DFT results

formula  space group  method  atomic volume [Å³ per atom]
zirconium tungsten tantalum carbide ZrWTa₂C₄  P-1  HSE06  11.2